Compound; Space group; Functional; Calculated width of the largest electronic gap close to E_F [eV]; Calculated energy of the lowest unoccupied state relative to the highest occupied state [eV]
Ge₂Si; C2/m; HSEsol; 0.852; 0.852
Cs2S3; Cc; PBEsol; 1.361; 1.361